crystal  symmetry  case  method  result
Ti-Ru-Ga compound Ti3Ru2Ga3  P-62m, #189  -  optB88-vdW  calculated energy gap 0.00 eV
Hf4WSe8Te2  P3m1, #156  -  hybrid DFT (HSE06)  calculated energy gap 0.00 eV
Ru3Al2B2  Cmmm  -  DFT (r2SCAN)  unit-cell parameter a 3.025 Å; cell parameter along the b axis 17.65 Å; lattice parameter c 2.917 Å; mass density 8.080 g/cc; mean NN distance 2.242 Å
Mn-Ir compound MnIr3  I4/mmm, #139  spins parallel  hybrid DFT (HSE06)  DOS near EF (about ±0.4 eV) 0.530 states/eV per atom; spin polarisation near the Fermi level 15.43 %; maximum site-projected spin moment 3.994 Bohr magnetons
HgCuSSe  P3m1  -  DFT (PBEsol)  volume 22.3 Å³ per atom
Al3B2As4Sb  Cm, #8  -  PET-MAD-S 1.6 (machine-learned potential)  Debye temperature from elastic constants 435.4 K
vanadium chromium phosphide (VCrP)  P-62m, #189  -  RPA@r2SCAN  formation energy per atom -0.68 eV atom⁻¹
Sc4SbS3  Pmm2  -  hybrid DFT (HSE06)  calculated energy gap 0.00 eV
MgHCl  P63/mmc, #194  +1.5% biaxial strain in the (11-20) plane  DFT (r2SCAN)  harmonic mean of the directional hole effective masses 0.858 m_0; E_strain 1.337 meV atom⁻¹; mean in-plane stress σ∥ (positive = tensile) 0.779 GPa
IrCr2SbO8  Cmmm, #65  +1.5% uniaxial strain along [001]  DFT-LDA  magnetic moment per atom 0.34 Bohr magnetons per atom
Rb2TeCl4I2  I4/m, #87  -  DFT (PBEsol)  harmonic mean of the directional hole effective masses 1.352 m_0; Voigt–Reuss–Hill shear modulus 4.25 GPa; Young's modulus (Voigt–Reuss–Hill average) 10.98 GPa; single-crystal elastic constant C11 14.70 GPa; single-crystal elastic constant C12 3.69 GPa
cobalt nickel germanide (CoNi3Ge2)  P4mm, #99  +1.6% biaxial strain in the (001) plane  DFT (PBEsol)  calculated energy gap 0.00 eV